Rb2PdBr4Cl2 (I4/mmm), (101) surface, 17.6 Å film by PET-OMAD-S (machine-learned potential) -> specific surface energy 0.1 J m⁻²
PdAgF4 (C2/m, monoclinic), (100) face, d_slab = 7.1 Å by r²SCAN (remark: doubtful: it includes the strain energy of another functional's geometry) -> specific surface energy 0.2 J m⁻²
GaPbIO6 (P312, trigonal), (11-20) face, d_slab = 10.3 Å by BLYP -> E_vac − E_CBM 4.6 eV
Ca2AlSi, slab cut parallel to the (010) plane, about 11 Å thick, orientation given in the ordered crystal's axes, with zirconium in place of the outermost calcium by r²SCAN -> DOS within ~0.2 eV of EF 0.893 states/eV per atom
W2Ru3Ir3 (Pm), Pd substituting for Ir (site 3 of 3), 1 in 12 by HSE -> substitution energy E_sub 0.9 eV
MnPt3Cu (Cmcm, orthorhombic), (001) face, d_slab = 5.8 Å by r2SCAN+rVV10 (remark: not the ground state) -> DOS within ~0.2 eV of EF 0.734 states/eV per atom, spin polarization P close to the Fermi level 10.52 %, maximum spin magnetic moment on a single atom 4.356 Bohr magnetons
SrCa2Ga2 (I4/mmm, tetragonal), (100) face, d_slab = 12.1 Å by r2SCAN+SOC -> WF 2.8 eV
MgIrZn (Imma), Au substituting for Ir, 8.33% Au by r²SCAN -> DOS within ~0.4 eV of EF 0.462 states/eV per atom
AuSb (Pnma, orthorhombic), (100) face, d_slab = 12.3 Å by GGA-PBEsol -> average nearest-neighbour interatomic distance 2.767 Å, slab thickness between the outermost nuclei 10.60 Å, minimum nearest-neighbour distance 2.729 Å
Ba4PtP, slab cut parallel to the (001) plane, about 10 Å thick, orientation given in the ordered crystal's axes, with rhodium in place of the outermost platinum by r²SCAN -> total magnetic moment per atom 0.1 μ_B/atom
Bi3GaO6 (P21/c, monoclinic), (001) face, d_slab = 12.2 Å by HSE (remark: doubtful: it includes the strain energy of another functional's geometry) -> specific surface energy 0.5 J m⁻²
Al2Te5 (I4/m, tetragonal) by mTASK -> orientationally averaged effective hole mass (harmonic average) 0.534 m_e
NbW4Mo5 (P4/mmm, tetragonal), (110) face, d_slab = 8.9 Å by r²SCAN -> DOS within ~0.2 eV of EF 0.694 states/eV per atom
Hf2TaIr5 (Pbam, orthorhombic) by SevenNet-0 (machine-learned potential) -> transverse acoustic velocity vT in polycrystalline form 1.233 km/s, Debye temperature from elastic constants 165.1 K
ZrIrCuAl (F-43m) by HSEsol -> calculated VBM–CBM gap 0.0 eV
Zn6SeTe5 (Pmm2), Li substituting for Zn (site 1 of 4), 1 in 12 by HSE -> calculated max. energy gap near EF 1.895 eV, calculated E_LUMO − E_HOMO 0.000 eV